Calculated properties

HISS predicts that an O vacancy with added H near the interface of amorphous SiO2 on amorphous InGaZnO4 (2.2 Å into the amorphous InGaZnO4 from interface 2) (remark: one site in one model; the defect moves or rebonds away from this site; an unsure charge correction; a lower structure may be missing; the passivant doesn't stay bonded at the defect; includes a wider rearrangement of the stack; not checked against measurements) has an energy change on passivation, atoms exchanged with H2 molecules, Fermi level at midgap of amorphous InGaZnO4 (negative if exothermic) of -2.31 eV.
DD-PBE0 on HSE06 geometries gives N on O's site in HfZrO4 in Pc (polar orthorhombic phase, Hf and Zr in alternate (001) planes, charge 0, spin 1/2, on the O site with 2 Hf and 1 Zr at a mean 2.11 Å, about C1 symmetry, nucleus: O with 2 Zr at 2.13 to 2.26 Å and 2 Hf at 2.14 to 2.24 Å, 2.78 Å from the atom with the most spin) (remark: this charge is never the stable one) an isotropic part of the ¹⁷O hyperfine tensor of -11.1 MHz, a ¹⁷O dipolar hyperfine coupling T (A∥ = a_iso + 2T) of -4.49 MHz, a ¹⁷O nuclear quadrupole coupling e²Qq/h of -1.56 MHz and a site spin magnetisation (Voronoi-cell integration) of 0.026 electrons.
HSE06 gives H_i near the interfaces of the HfO2/SiO2/Si(001) stack (0.2 Å into the amorphous SiO2 from interface 1, the upper (001) face of Si against SiO2, bonded to 2 Si at charge +1, bonded to 1 Si at charge -1) (remark: one site in one model; its depth differs with its charge; this method missed its lab check) a +1/-1 CTL with respect to the VBM of Si of 0.73 eV, a (+1/-1) charge transition level below the CBM of Si of 0.40 eV, a (+1/-1) charge transition level above the VBM of amorphous SiO2 of 4.67 eV, a conduction band minimum of amorphous SiO2 minus the (+1/-1) charge transition level of 2.80 eV, a (+1/-1) charge transition level above the VBM of amorphous HfO2 of 3.92 eV and a conduction band minimum of amorphous HfO2 minus the (+1/-1) charge transition level of 1.63 eV.
ωB97M-V/SMD//B3LYP-D4 gives the reaction SiHF2-SiH3 + F⁻ (Si-Si cleavage, aqueous, Si cluster model) (3 further explicit waters, etchant at 1 mol/L, associative path) (remark: this method missed its lab check) an electronic energy of the reactant complex relative to the isolated reactants of -36.1 kJ/mol, an electronic energy of TS1 (Si–F bond formation) relative to the isolated reactants of -28.4 kJ/mol, an electronic energy of INT1 (adduct) relative to the isolated reactants of -82.8 kJ/mol, a relative electronic energy of TS2 (Si–O bond forming, separated reactants = 0) of -57.0 kJ/mol, an electronic energy change on forming the second intermediate (an adduct) from the isolated reactants of -59.9 kJ/mol and an electronic energy of the third transition state relative to the separated reactants (Si-Si breaks) of -17.7 kJ/mol.
RPBE gives a single Cu adatom on clean RuAl(110) (unreacted with the surface) (remark: the same calculation in r2SCAN+rVV10 missed its lab check) an E_b = E_slab + E_atom − E_slab+atom of 2.68 eV.
optB88-vdW//r2SCAN+rVV10 predicts that the reaction [C2H2N3]* + MoO2Cl2 → Cl* + [C2H2N3]MoO2Cl at a full inhibitor layer of 1,2,4-triazole (bound by triazole + OH* → C2H2N3* + H2O; 3.4 per nm²) on non-crystalline SiO2 with 4.1 surface OH groups per square nanometer (1.45 nm² cell) (remark: not checked against measurements; from a constrained structure, not a true saddle; one patch of a glass that a learned potential made; the slab has a lower form) has a transition-state energy relative to the separated reactants of 0.58 eV and a reaction barrier from the adsorbed state of 1.68 eV.
r²SCAN gives the N-Ge pair (N(i)–Ge(Al)) in AlN (aluminium nitride) (charge -2, atom: Ge with 4 N at 1.76 to 1.91 Å, part of the defect) a ground-state partial charge on germanium from Bader analysis of 1.95 e.
r2SCAN+rVV10 gives t-phase ZrO2 (space group P42/nmc) with 6.25 cation% Al and 6.25 cation% Ta (clamped to the polar phase's (001) plane at +2% biaxial strain, in its own lowest orientation, one quasi-random Zr28Al2Ta2O64 cell) (remark: the tetragonal cell is distorted, and is tetragonal only on average) an effective coordination number of O of 2.9 and an average bond length l_av of O of 2.092 angstrom.